Calculated properties

Formula; Symmetry; Theory; Atomic volume [Å³/atom]
PbBi2SnO6; R32; MACE-MPA-0 (machine-learned potential); 17.5